Calculated properties

According to optB86b-vdW on r2SCAN geometries, dissolved Ni in dititanium nitride (Ti$_2$N) (space group P4$_2$/mnm) (chemical potentials bounded by the elemental phases or spontaneous vacancy formation, competing compounds not considered) (remark: the same calculation in r2SCAN missed its lab check) has a Ti-rich equilibrium activation enthalpy of diffusion via V_Ti, with its most stable site as the zero of energy of 6.28 eV and a N-rich equilibrium activation enthalpy of diffusion via V_Ti, with its most stable site as the zero of energy of 3.51 eV.

According to RPBE on r2SCAN geometries, dissolved W in titanium carbide (TiC) (space group Fm$\bar{3}$m) (chemical potentials bounded by the elemental phases or spontaneous vacancy formation, competing compounds not considered) (remark: the same calculation in r2SCAN missed its lab check; this route is in doubt) has a Ti-rich equilibrium activation enthalpy of diffusion via V_Ti, with its most stable site as the zero of energy of 9.53 eV and a C-rich equilibrium activation enthalpy of diffusion via V_Ti, with its most stable site as the zero of energy of 9.03 eV.

At the r2SCAN meta-GGA level, dissolved Cu in pentatitanium trisilicide (Ti$_5$Si$_3$) (space group P6$_3$/mcm) (chemical potentials bounded by the elemental phases or spontaneous vacancy formation, competing compounds not considered) (remark: this method missed its lab check) shows a Ti-rich equilibrium activation enthalpy of diffusion via V_Ti, with its most stable site as the zero of energy of 6.96 eV and a Si-rich equilibrium activation enthalpy of diffusion via V_Ti, with its most stable site as the zero of energy of 3.93 eV.